Q: What does r²SCAN give for NiTiB$_4$ (P6/mmm)?
A: The plasma frequency is 2.23 eV, the Fermi velocity v$_F$ (rms) is 5.56 ×10⁵ m/s, the figure of merit ρ$_{0λ}$ is 55.9 ×10⁻¹⁶ Ω m², the minimum plasma frequency is 2.14 eV, the largest intraband plasma frequency is 2.41 eV and the best-axis ρλ is 49.4 ×10⁻¹⁶ Ω m².